1. beta-Si$_{3}$N$_{4}$, $\mathrm{Pt_{Si}}$ defect: DD-RSH-CAM distance from the Pt atom to its nearest neighbour, N (charge -4) 2.03 Å, displacement of the Pt atom from the lattice site (charge -4) 0.78 Å
2. h-BN, $\mathrm{Pt_{B}}$ defect: HSE06 distance from the Pt atom to its nearest neighbour, N (charge +1) 1.91 Å, displacement of the Pt atom from the lattice site (charge +1) 1.19 Å, distance from the Pt atom to its nearest neighbour, N (charge 0) 1.94 Å, displacement of the Pt atom from the lattice site (charge 0) 1.30 Å, distance from the Pt atom to its nearest neighbour, N (charge -1) 2.01 Å, displacement of the Pt atom from the lattice site (charge -1) 1.32 Å
3. wurtzite AlN (space group P6$_{3}$mc, hexagonal), $\mathrm{Pt_{Al}}$ defect: DD-RSH-CAM distance from the Pt atom to its nearest neighbour, N (charge -3) 2.09 Å, displacement of the Pt atom from the lattice site (charge -3) 0.58 Å